Mn in place of Al at the 180° domain wall on (11-20) in wurtzite AlN, the armchair inversion boundary, charge -1, one defect per 107 Å² of wall, wall moving held flat
functional: r2SCAN+rVV10
remark: not checked against measurements
pristine-wall migration barrier for the same area of wall: 2.042 eV